First-principles data

r²SCAN+U run on Fe2(NH2)F5 (space group No. 5) finished: density = 3.49 g cm⁻³, energy above the convex hull of competing phases = 86 meV per atom
DFT (PBE) run on VReB2 (space group No. 109) finished: volume = 9.5 Å³ per atom
r2SCAN meta-GGA run on CuZnBeSe3 (space group No. 9) finished: formation enthalpy = -0.60 eV atom⁻¹
r2SCAN meta-GGA run on Co9Ni (space group No. 166) finished: largest atom-resolved magnetic moment = 1.96 Bohr magnetons, saturation magnetic polarisation Js = 1.86 T, Fermi-level spin polarization magnitude = 64 %, energy of the lowest non-ferromagnetic order relative to the ferromagnetic state = 64 meV per magnetic atom
AFQMC on the volume (with the RPA's size correction and r²SCAN's curve) run on Li2ZnGeO4 (space group No. 7) finished: bulk modulus K calculated with AFQMC = 96 GPa, AFQMC equilibrium volume = 10.84 Å³ per atom
r²SCAN+rVV10 run on TlAlAs2O6 (space group No. 146) finished: G = 19 GPa, elastic modulus = 49 GPa
r2SCAN meta-GGA run on Sc3CuAu2Al3 (space group No. 189) finished: volume = 17.7 Å³ per atom
r2SCAN meta-GGA run on TiOF (space group No. 12) finished: formation enthalpy = -3.33 eV atom⁻¹
r²SCAN+rVV10 run on NaAgO2 (space group No. 63) finished: formation enthalpy = -0.76 eV atom⁻¹
HSE06 hybrid DFT run on LiB3O5 (space group No. 38) finished: calculated band-gap energy = 4.31 eV [experiment: LiB3O5 (Pna21): optical gap 8.0 eV (single crystal, absorption edge at 155 nm)]
r2SCAN meta-GGA run on CuPa2O6 (space group No. 64) finished: largest atom-resolved magnetic moment = 0.67 Bohr magnetons, saturation magnetic polarisation Js = 0.00 T, energy of the lowest non-ferromagnetic order relative to the ferromagnetic state = -1 meV per magnetic atom
DFT (PBE) run on Co2CrS6 (space group No. 58) finished: density = 4.66 g cm⁻³, energy above the convex hull of competing phases = 45 meV per atom, cohesive energy (E_coh) = 4.05 eV atom⁻¹, DOS(EF) = 0.31 per eV per atom